gas-phase reaction AsMe2(SiMe3) → AsMe2 + SiMe3; a collision-limit estimate on CCSD(T)//PBE0-D3(BJ) (remark: not checked against measurements); log10 of an upper bound on the high-pressure rate constant in s⁻¹ (200 °C): -11.7; log10 of an upper bound on the high-pressure rate constant in s⁻¹ (300 °C): -6.4; log10 of an upper bound on the high-pressure rate constant in s⁻¹ (400 °C): -2.6
diamond cubic Si (Fd-3m), Ta on Si's site, charge -1, 2 unpaired electrons, no free-carrier scattering, 1e20 defects/cm³; r2SCAN + T-matrix and Boltzmann transport (remark: this method missed its lab check on dopants that give free carriers; leaves out scattering by the defect's spin or reorientation); reduction of the lattice thermal conductivity at 300 K: 68 %; added thermal resistivity at 300 K: 13 m K/kW
amorphous In-Ga-Zn oxide (In:Ga:Zn = 3:1:2), Zn atom (bonded to 5 O; 3.40 Å from the defect) at an O vacancy holding two H (charge 0; as two H on metals; the missing O was bonded to 2 In and 1 Ga; nearest metals In at 1.8 Å, Ga at 2.1 Å, In at 2.4 Å, Ga at 3.1 Å and Zn at 3.4 Å); LAK on r2SCAN geometries (remark: such values missed their lab check; a learned potential made the glass; includes a lasting rearrangement of the glass); quadrupole coupling C_Q of ⁶⁷Zn: 19.0 MHz
an extra Mo atom in amorphous TiN, relaxed from the largest voids, mean over sites; RPBE on r2SCAN geometries (remark: not checked against measurements; a learned potential made the glass; the glass settled further at some sites); solution energy (against bulk Mo): 1.04 eV
monoclinic ZrO$_2$, defect pair of the hydrogen interstitial and niobium replacing zirconium, charge -1, C1 symmetry, local vibrational mode: the highest of 3, mainly a stretch of Nb-H; PBEsol at r2SCAN's lattice; harmonic wavenumber: 1622 cm-1
4H-SiC, defect pair of a carbon-site vacancy and germanium replacing silicon, 4H polytype, charge +1, spin 1/2, on the hexagonal site of Si and the quasi-cubic site of C, about Cs symmetry, nucleus: Si with 3 C at 1.84 to 1.89 Å, 3.27 Å from the atom with the most spin; r2SCAN on HSE06 geometries (remark: the isotropic part lacks core polarization); isotropic ²⁹Si hyperfine coupling a: -105 MHz; axial ²⁹Si hyperfine coupling b (A∥ = a + 2b): -13.8 MHz
a-GaZnO (Ga:Zn = 1:2), Ga atom (bonded to 4 O; 2.88 Å from the defect) at interstitial H (charge -1; as H on metal; nearest metals Zn at 1.6 Å, Zn at 1.8 Å, Ga at 2.8 Å, Ga at 2.9 Å and Ga at 3.1 Å); HSE06 on r2SCAN geometries (remark: such values missed their lab check; a learned potential made the glass; usually not the lowest form at this charge); quadrupole coupling C_Q of ⁷¹Ga: -10.8 MHz
a-InGaZnO$_4$ cooled at a rate of 3 × 10¹² K/s, O atom (bonded to 2 In and 1 Ga; 3.13 Å from the defect) at an O vacancy holding one H (charge -1; as H on metal; the missing O was bonded to 2 In and 1 Ga; nearest metals Ga at 1.5 Å, In at 1.8 Å, In at 2.3 Å, Zn at 3.1 Å and Zn at 3.2 Å); r2SCAN (remark: such values missed their lab check; a learned potential made the glass; it may ionize in a larger cell; metals trap two of the electrons, and in HSE06 such forms are almost never as stable as charge +1); quadrupole coupling C_Q of ¹⁷O: 4.65 MHz; field-gradient asymmetry η: 0.39
gas-phase reaction BMe2(nPr) → BHMe2 + propene; ωB97M-V//PBE0-D3(BJ) (remark: not checked against measurements); reaction enthalpy at 298 K: 127.0 kJ/mol; Gibbs energy of reaction at 298 K and 1 bar: 78 kJ/mol; Gibbs energy of reaction at 500 K and 1 bar: 43 kJ/mol; Gibbs energy of reaction at 700 K and 1 bar: 8 kJ/mol
zinc-containing Σ = 3 (111)[1$\bar{1}$0] symmetrical tilt (coherent twin) boundary in face-centred cubic Cu, on Cu sites, solute coverage 6.02 atoms/nm²; r2SCAN (remark: the solute's site lies off the boundary plane); shortest Zn-Cu distance: 2.53 Å; Bader charge of the Zn solute: 0.23 e; expansion normal to the boundary, relative to the clean one: 0.05 Å
an isolated pair of neutral Be and F atoms, lowest electronic state found, head-on collision, by centre-of-mass energy; scalar-relativistic PBE0 (remark: not checked against measurements); distance of closest approach (at 1 eV): 0.962 Å; distance of closest approach (at 3 eV): 0.930 Å; distance of closest approach (at 10 eV): 0.849 Å; distance of closest approach (at 30 eV): 0.724 Å; distance of closest approach (at 100 eV): 0.536 Å; distance of closest approach (at 300 eV): 0.3342 Å
interstitial hydrogen near the interface of SiO$_2$ with Si$_{0.75}$Ge$_{0.25}$(001) pseudomorphically strained to Si, Si$_{0.75}$Ge$_{0.25}$, 3.9 Å from interface 2, bonding to Si: 2 at charge +1, 1 at charge -1; HSE06 (remark: one site in one model); net spin moment (charge state +1): 0.00 μB; length of the H atom's shortest bond, to Si (charge state +1): 1.591 Å; intrinsic atomic orbital (IAO) charge of the H atom (charge state +1): -0.14 e
gas-phase reaction ZnH(tBu) → ZnH + tBu; a collision-limit estimate on ωB97M-V//PBE0-D3(BJ) (remark: not checked against measurements); log10 of an upper bound on the high-pressure rate constant in s⁻¹ (200 °C): -8.5; log10 of an upper bound on the high-pressure rate constant in s⁻¹ (300 °C): -3.8; log10 of an upper bound on the high-pressure rate constant in s⁻¹ (400 °C): -0.5
amorphous HfO$_2$ with a surface F density of 6.7 nm⁻², reaction F* + aniline → NHPh* + HF, in-plane cell area 1.19 nm², pressure of the gas 10 Pa; transition-state theory on r2SCAN+rVV10 (remark: this method missed its lab check on sticking probabilities; includes a rearrangement of the surface; one patch of a glass that a learned potential made; the slab has a lower form); log10 of the net rate per site in s⁻¹, ignoring competing reactions (150 °C): -13.5; log10 of the net rate per site in s⁻¹, ignoring competing reactions (250 °C): -8.3; log10 of the net rate per site in s⁻¹, ignoring competing reactions (350 °C): -6.3; log10 of the net rate per site in s⁻¹, ignoring competing reactions (450 °C): -5.3
CCHC(C)CO adsorbed on Ru(10-11); RPBE//rev-vdW-DF2 (remark: the same calculation in rev-vdW-DF2 missed its lab check); formation energy (against CH4(g), H2O(g) and H2(g)): 7.20 eV
atomic Br/Co(0001), clean surface, at an adsorbate coverage of 1.19 per square nanometre; vdW-DF2; shortest bond from adsorbate Br to surface Co: 2.60 Å
Σ57 (227)[1-10] symmetric tilt grain boundary in fcc Al; PBEsol (remark: not checked against measurements); work of separation: 1.90 J/m²
amorphous SiO$_2$ surface with an OH density of 4.1 nm⁻², reaction O-[C2H6ClSi]* + Hf(NMe2)4 → O-Hf(NMe2)3* + [C2H6ClSi]NMe2 (Hf(NMe2)4 = tetrakis(dimethylamido)hafnium) at a full inhibitor layer of dichlorodimethylsilane (bound by SiMe2Cl2 + H* → SiC2H6Cl* + HCl; 2.8 per nm²), less one molecule per cell,, 1.45 nm² supercell; HSE06-D3(BJ)//r2SCAN+rVV10 (remark: not checked against measurements; one patch of a glass that a learned potential made; the slab has a lower form); reaction energy (from the separated reactants to the adsorbed products): -0.53 eV; reaction energy (from the separated reactants to the separated products): -0.77 eV
diamond-structure Si (Fd-3m) in which In replaces 0.463% of the atoms (N_In = 2.3×10²⁰ cm⁻³), neutral dopants on a regular lattice, r2SCAN cell of the dopant-free crystal, SOC off; LAK on r2SCAN geometries (remark: the same calculation in HSE06 missed its lab check); theoretical change in the band gap on doping (between the host-like band edges): -0.084 eV
Mo((CH3)3CN)N adsorbed on Mo/N-terminated β-Mo2N(001); RPBE//rev-vdW-DF2 (remark: the same calculation in rev-vdW-DF2 missed its lab check; the program warned about an electronic state); formation energy (against Mo(s), CH4(g), NH3(g) and H2(g)): 4.42 eV
aqueous oxidation of the Si-Si bond of Si(OH)3-SiH2BH3⁻ (a cluster model of boron-doped silicon) by H2O2, explicit solvation by 3 further H2O, 1 mol/L etchant, a pathway other than the lowest identified, oxidation proceeding in one step; ωB97M-V/C-PCM//B3LYP-D4 (remark: this method missed its lab check); Gibbs energy barrier at 25 °C (largest rise from the reactants or any minimum reached first): 125.3 kJ/mol
cubic BAs (#216), nickel interstitial; r2SCAN with HSE06 band edges (remark: a lower state may be missing; a further charge may be stable); only stable charge: 0.00 e
neutral aqueous hydrolysis of Ge(OGeH$_3$)(OH)$_2$–OGeH$_3$ (a cluster mimicking GeO$_2$) at the Ge–O bond, +3 explicit H2O, pure H2O, associative; ωB97M-V/C-PCM//B3LYP-D4 (remark: this method missed its lab check; the change with temperature is unreliable); log10 of the Eyring rate per bond in s⁻¹ (80 °C, in pure water): 1.3; log10 of the Eyring rate per bond in s⁻¹ (160 °C, in pure water): 1.5
Ru-site Al in the asymmetrical (1 $\bar{4}$ 1)/($\bar{1}$1 $\bar{4}$ 5) GB (Σ27, 35.4°) of RuAl with the CsCl structure, 3.53 antisite defects per nm², lowest-energy structure found; PBEsol + Landauer transport (remark: the same calculation in r2SCAN missed its lab check on pure metals' clean boundaries); specific resistance: 1.68 fΩ m²; mean electron reflection probability (incident from the (1 -4 1) grain): 68.8 %; mean electron reflection probability (incident from the (-11 -4 5) grain): 69.7 %; Landauer conductance per area: 0.4115 ×10¹⁵ S/m²